Calculated properties

Within r²SCAN, Ir3NiSc2 (space group R-3m) is found to have an average volume per atom of 15.7 Å³/atom.

Within r²SCAN, In6MgY5 (space group Immm) is found to have an average volume per atom of 25.8 Å³/atom.

Within r²SCAN, Pd4SrSi4 (space group P4_2/nmc) is found to have an average volume per atom of 16.9 Å³/atom.

Ru5Ta3 (space group Pbam) was studied in r²SCAN, where its average volume per atom equals 15.2 Å³/atom.